First-principles data

According to HSE, the magnesium–phosphorus complex (Mg_Si–P_C) in 4H-silicon carbide (4H polytype, charge 0, spin 1/2, on the quasi-cubic site of C and the quasi-cubic site of Si, about Cs symmetry, nucleus: Si with 3 C at 1.86 to 1.88 Å and 1 P at 2.15 Å, 5.21 Å from the atom with the most spin) (remark: the isotropic part lacks core polarization) has a ²⁹Si a_iso of -3.87 MHz and an anisotropic part b of the silicon-29 hyperfine interaction (where A∥ = a + 2b) of -2.18 MHz.